We ran r2SCAN meta-GGA on platinum replacing boron in TaB2 (tantalum diboride) (P6/mmm) and found that its q_Bader(Pt) is -1.76 e, its local magnetic moment on Pt is 0 μB, its defect relaxation volume is 16.8 Å^3 and its nearest Pt–B separation is 2.01 angstrom.
We ran r2SCAN meta-GGA on platinum diffusion via vacancies in AlSc (Pm-3m) (substitutional on the Al site, paired with V_Al) and found that its Q_Bader(Pt), lowest-energy state is -2.63 e, its magnetic moment of Pt in the lowest-energy state is 0 μB, its relaxation volume in the lowest-energy state is -7.6 Å^3, its minimum Pt-Sc distance in the ground state is 2.81 angstrom and its minimum Pt-Al distance in the ground state is 3.21 angstrom.
When a surface Pt atom (bonded to 9 Pt, and to N and 3 Si of the adsorbate; 0.1 Å below the adsorbate-free surface's top heavy atom) beside reacted trisilylamine (split into H3NSi3 (on Pt) and 6 × H (on Pt)) on bare Pt(111) (coverage 0.94 per nm²) is calculated with r²SCAN on r²SCAN+rVV10 geometries (remark: other products may be lower), the ground-state Bader charge of Pt is -0.08 e and the final-state partial charge on Pt from Bader analysis, including the charge of the core hole is 0.01 e.
When platinum diffusion via vacancies in Al3Ni2 (P-3m1) (substitutional on the Ni site, paired with V_Ni) is calculated with r2SCAN meta-GGA, the Q_Bader(Pt), lowest-energy state is -4.07 e, the magnetic moment of Pt in the lowest-energy state is 0 μB, the relaxation volume in the lowest-energy state is 5.3 Å^3, the minimum Pt-Al distance in the ground state is 2.46 angstrom and the minimum Pt-Ni distance in the ground state is 2.75 angstrom.